Computed values

r2SCAN+SOC gives the (1 1 0) facet of tetragonal ScAg8 intermetallic (space group I4/mmm, tetragonal) (thickness t = 6.1 Å) a vacuum work function of 4.2 eV.
optB86b-vdW gives a (100) thin film of Ti2In5 intermetallic (around 10 Å in thickness) (remark: doubtful: the cells may be in different spin or electronic states, so their differences needn't come from the stated change) a vacuum work function of 4.0 eV.